Calculated properties

KAuAl2O4 (P-6m2, no. 187), 1 + 1 superlattice | r2SCAN | me* 0.95 mₑ
Ba2Sr2SbBiO (I4mm, no. 107), 1 + 1 superlattice | DSH | computed bandgap energy 1.16 eV